At the PET-OMAD-S (machine-learned potential) level, a neutral vacant nickel site in cubic nickel disilicide (No. 225) (in the silicon-rich limit, using a cell of 24 atoms) (remark: doubtful) shows a formation energy of 0.96 eV.
At the r2SCAN+D4 level, Sb substituting for Se in MgAl2Se4 (I-42m) (1 in 20) (remark: doubtful: it includes the strain energy of another functional's geometry) shows a substitution energy of 2.59 eV.
According to DFT (r2SCAN), chlorine at the sulfur position (site 2 of 2) in monoclinic Y4GaAsS2 (No. 10) (1 of 8 replaced) has a lattice constant a of 7.039 Å, a lattice constant b of 3.983 Å, a lattice constant c of 7.080 Å, a mean distance from the doped site to its 6 nearest neighbours of 2.961 Å and a change in volume per atom of 0.574 %.
According to DFT (r2SCAN), a neutral vacant silicon site in monoclinic Ge11Si (No. 5) (48-site supercell) has a mean outward shift of the defect site's first shell of neighbours of -0.386 Å and a largest shift of a host atom of 0.408 Å.
According to hybrid DFT (HSE06), the (11-20) surface of MgZn2N2 (P-3m1) (6.6 Å film) has an electron affinity of 3.25 eV.
According to DFT (PBEsol), a sheet of HMnCl3 has a largest spin moment on one atom of 4.433 μB.
According to DFT (PBEsol), GaAl3P4 (Pmm2) (under -0.75% of biaxial strain in the (100) plane ({110} on the underlying cubic axes)) has a median energy of the optical transitions of 4.579 eV.
According to DFT (LDA), aluminum at the germanium position in trigonal InGeO3 (No. 162) (1 of 6 replaced) (remark: doubtful: it includes the strain energy of another functional's geometry) has a substitution energy of -1.45 eV.
According to hybrid DFT (HSE06), monoclinic SnTiO3 (No. 11) has a calculated smallest direct gap of 3.517 eV.
According to PBEsol+D3(BJ), Cd substituting for Cu in Cu3AsS4 (P-43m) (1 in 12) has a density of states within about 0.4 eV of the Fermi level of 0.351 states/eV per atom.
At the optPBE-vdW level, Ni substituting for Mn in V3Mn2Fe (P4/mmm) (1 in 8) (remark: doubtful: it includes the strain energy of another functional's geometry) shows a substitution energy of 0.32 eV.
According to DFT (PBEsol), a neutral cobalt-on-silicon antisite in tetragonal Sr2RhCoSi2 (No. 115) (24-site supercell) has a density of states within about 0.4 eV of the Fermi level of 0.718 states/eV per atom, a spin polarisation near the Fermi level of -16.54 % and a largest spin moment on one atom of 1.659 μB.